Calculated properties

According to PBE+D3(BJ), a sheet of monoclinic In3Ga3Se2Te4 (Cm, No. 8) (layer count 2) (remark: doubtful) has an electron affinity (EA) of 4.1 eV.
At the PBE level, the (010) surface of In4AlAs5 (Cm) (6.5 Å film) shows an electron affinity (EA) of 4.5 eV.
According to PW91, rhombohedral GaScAl2O6 (R3, No. 146) has an orientationally averaged effective hole mass (harmonic average) of 1.649 m0.
At the PBEsol level, rhombohedral MgCd3S2Te2 (R3m, No. 160) shows a polycrystalline shear modulus in the Voigt-Reuss-Hill approximation of 14.34 GPa, a polycrystalline Young's modulus (Hill) of 39.09 GPa, a C11 of 70.27 GPa, a C12 of 37.18 GPa, a C13 of 33.67 GPa and a C33 of 78.20 GPa.
At the LDA level, an In-on-Sn substitution in hexagonal Cu3Sn (P63/mmc, No. 194) (1-in-6 replacement) (remark: doubtful: it includes the strain energy of another functional's geometry) shows a ΔE_sub of 0.0 eV.
At the PBE level, orthorhombic BiTaNbGe2Sb (Imm2, No. 44) shows an average volume per atom of 20 Å³ per atom.
According to PBE, the (111) surface of L12 AlFe3 (Pm-3m) (8.3 Å film) has a net magnetization of 1.7 μB per atom.
According to LDA, a sheet of HfSnSe4 (P2/m) (2 layers) has an E_vac − E_F of 6.2 eV.
According to SevenNet-l3i5 (machine-learned potential), a neutral missing O atom (next to 1 Al and 3 Mg) in rhombohedral MgInAlO4 (R3m, No. 160) (supercell size: 28 atoms, reference: pure elements) has a defect formation enthalpy ΔH_f of 6.7 eV.
According to PBEsol, a (0001)-oriented surface of hexagonal HfSn2 (P6222, No. 180) (5.1 Å thick) has a density of electronic states g(E) within roughly 0.2 eV on either side of the Fermi level of 0.841 states/eV per atom.
According to PET-MAD-S 1.6 (machine-learned potential), a W-on-Ta substitution in rhombohedral VTaC2 (R-3m, No. 166) (1-in-7 replacement) has a ΔE_sub of 1.8 eV.
At the PBE level, a (010)-oriented surface of monoclinic RbBSe3 (P21/c, No. 14) (6.1 Å thick) shows an electron affinity (EA) of 1.9 eV.
According to PBE0@PBE, a sheet of monoclinic ZrPtS2Se2 (Pm, No. 6) (layer count 2) has a calculated bandgap energy of 1.6 eV.
At the optB88-vdW level, a neutral missing Ge atom (site 3 of 3) in rhombohedral SnSi3CGe3 (R3m, No. 160) (supercell size: 32 atoms, reference: pure elements) (remark: doubtful: it includes the strain energy of another functional's geometry) shows a defect formation enthalpy ΔH_f of 2.6 eV.
According to HSE06+D3(BJ), trigonal HgZnSeTe (P3m1, No. 156) has a calculated bandgap energy of 0.6 eV.
At the SevenNet-0 (machine-learned potential) level, a (100)-oriented surface of orthorhombic CdZn2S2Se (Imm2, No. 44) (8.0 Å thick) shows a γ_surf of 0.3 J/m^2.
At the PBEsol level, a (001)-oriented surface of cubic AuBe (P213, No. 198) (4.7 Å thick) shows an E_vac − E_F of 4.9 eV.
At the PBE level, monoclinic TiGeAs2O (P21, No. 4) shows an enthalpy of formation of -0.7 eV atom⁻¹.
At the SevenNet-0 (machine-learned potential) level, Ga substituting for Ge (site 1 of 2) in ScGe2SbTe5 (P3m1) (1 in 8) (remark: doubtful: it includes the strain energy of another functional's geometry) shows a ΔE_sub of -0.1 eV.
At the PBE level, cubic ordered NaBr0.75Cl0.25 (Pm-3m, No. 221) shows an average volume per atom of 26 Å³ per atom.
At the r2SCAN level, Zn substituting for Li in LiGaO2 (Pna21) (1 in 8) shows a lattice parameter a of 5.458 Å, a length of lattice vector b of 6.385 Å, a unit-cell parameter c of 5.065 Å, a ⟨d_NN⟩ (dopant site, 4-fold coordination) of 2.001 Å and a change in cell volume per atom of 2.476 %.
According to r2SCAN, a (101)-oriented surface of CuAl2-type Zr2Rh (8.4 Å thick) has a γ_surf of 1.8 J/m^2.
At the HSE06 level, a Te-on-Se substitution in trigonal Mg3S2Se (P-3m1, No. 164) (1-in-4 replacement) shows a calculated largest energy gap near the Fermi level of 2.314 eV and a calculated energy of the lowest unoccupied state relative to the highest occupied state of 2.314 eV.
According to PBE+D3(BJ), a W-on-Mo substitution (site 1 of 4) in trigonal ordered MoS1.25Se0.75 (P3m1, No. 156) (1-in-12 replacement) has a ΔE_sub of 0.3 eV.